DFT results

We ran MS1 on P replacing As in AsSr2 (space group I4/mmm, #139) (1-in-10 replacement) (remark: doubtful: it includes the strain energy of another functional's geometry) and found that its substitutional energy is 0.2 eV.

When La replacing Sr in BaCa4Sr4 (space group I4/mmm, #139) (1-in-12 replacement) is calculated with HSE06, the substitutional energy is 0.5 eV.

When Ga replacing Si in HfPtSi (space group Pnma, #62) (1-in-8 replacement) is calculated with GGA-PBEsol, the substitutional energy is 0.8 eV.

When P replacing O (next to 3 Sn) in Mn2O8Sn3 (space group C2/m, #12) (1-in-16 replacement) is calculated with r²SCAN+rVV10 (remark: doubtful: it includes the strain energy of another functional's geometry), the substitutional energy is 4.6 eV.

We ran PET-OMat-S+D3(BJ) (machine-learned potential) on Sb substituting for Se in AgSe2NbO7 (space group Cmcm) (1 in 8) and found that its substitutional energy is -1.0 eV.

We ran r²SCAN on N replacing O (site 1 of 2) in InMn2O6Ta (space group R3, #146) (1-in-24 replacement) and found that its substitutional energy is 3.5 eV.

When As replacing P in Au3KNa2P2 (space group R-3m, #166) (1-in-16 replacement) is calculated with r²SCAN, the substitutional energy is 0.0 eV.

When P replacing S (site 2 of 3) in orthorhombic AsCu3S4 (1-in-16 replacement) is calculated with r²SCAN, the substitutional energy is 0.9 eV.

When Pb substituting for Al in HfTi3Al2 (space group P-3m1) (1 in 12) is calculated with GGA-PBEsol, the substitutional energy is 0.7 eV.

When Cd replacing Au in Au4CaPd2 (space group I4/mmm, #139) (1-in-16 replacement) is calculated with r²SCAN, the substitutional energy is -0.3 eV.

We ran LDA on Sb substituting for Se in trigonal Se (space group P3121) (1 in 27) (remark: doubtful) and found that its substitutional energy is -0.1 eV.

We ran BEEF-vdW on Ta replacing Nb in ordered NbGa1.5Al1.5 (space group P-4m2, #115) (1-in-8 replacement) (remark: doubtful) and found that its substitutional energy is 0.5 eV.

We ran rVV10 on Se replacing S (site 4 of 8) in S8SnTa2W (space group P1, #1) (1-in-16 replacement) and found that its substitutional energy is 0.5 eV.

When W substituting for V in Ta2VFe3 (space group R-3m) (1 in 4) is calculated with PET-OMat-S (machine-learned potential), the substitutional energy is 0.7 eV.

We ran HSE06 on Nb replacing Zr (13-fold site) in AgZn2Zr3 (space group P4/mmm, #123) (1-in-12 replacement) (remark: doubtful: it relaxed to a cell whose proportions differ from the given one's by over 8%) and found that its substitutional energy is 1.0 eV.

When Ru replacing Pt in FeSi-type AlPt (1-in-16 replacement) is calculated with AM05 (remark: doubtful: it includes the strain energy of another functional's geometry), the substitutional energy is 1.4 eV.

When S substituting for C (next to 6 W) in Ti2W3C2N3 (space group P3m1) (1 in 8) is calculated with r²SCAN+rVV10 (remark: doubtful: it includes the strain energy of another functional's geometry), the substitutional energy is 2.6 eV.

We ran r²SCAN on Rh replacing Al (6-fold site) in delta-Al3Pd2 (1-in-27 replacement) and found that its substitutional energy is 2.4 eV.

We ran PET-OMat-S (machine-learned potential) on P replacing Ru in pyrite-type ruthenium(IV) oxide (1-in-8 replacement) and found that its substitutional energy is -0.7 eV.

When Cu substituting for Zn (site 3 of 3) in CdZn6O7 (space group Imm2) (1 in 12) is calculated with optPBE-vdW (remark: doubtful: it includes the strain energy of another functional's geometry), the substitutional energy is 2.4 eV.

We ran GGA-PBEsol on Co replacing Rh in IrMg4RhSn2 (space group P-6m2, #187) (1-in-4 replacement) and found that its substitutional energy is 1.3 eV.

When Te replacing Br in a sheet of ordered ScOCl0.5Br0.5 (1-in-4 replacement) is calculated with SevenNet-0 (machine-learned potential), the substitutional energy is 2.3 eV.

We ran r²SCAN on Pb replacing In (site 3 of 6) in AlAs4In6Sb3 (space group Cm, #8) (1-in-18 replacement) (remark: doubtful) and found that its substitutional energy is 1.1 eV.

We ran PET-MAD-S 1.6 (machine-learned potential) on K substituting for Rb in RbH3O2 (space group Cmc21) (1 in 6) and found that its substitutional energy is 0.0 eV.